[LDA] Ag4CuIn [P4/mmm], (110) surface, 6.3 Å film (remark: doubtful): density of states within about 0.2 eV of the Fermi energy = 0.472 states/eV per atom
[PBE0] In4Al5Ga3P6As6 [P1] (remark: doubtful: it includes the strain energy of another functional's geometry): formation energy referenced to the P1 phases of In2Ga4P3As3 and In2Al4P3As3 = 1.442 meV per atom
[HSE06] RuRh4 [I4/m], (001) facet, 5.7 Å thick film: vacuum work function = 4.9 eV
[HSE12s] GaB3N3P [P3m1], (11-20) facet, 4.3 Å thick film: conduction band minimum below the vacuum level = 4.2 eV
[r2SCAN] WAs2 [C2/m], (010) facet, 6.6 Å thick film: average nearest-neighbour interatomic distance = 2.542 angstrom, slab thickness d between the centres of the outermost atoms = 5.231 angstrom, smallest interatomic separation = 2.461 angstrom
[PBEsol] SnZnGe2O6 [C2/c], (001) facet, 10.6 Å thick film: conduction band minimum below the vacuum level = 3.5 eV
[HSE06] La3YSb3Bi [Immm] (remark: doubtful: it includes the strain energy of another functional's geometry): enthalpy of formation = -1.4 eV atom⁻¹
[PBEsol] CsRbLiDyBr6 [Pmmm]: net spin moment = 0.5 μB per atom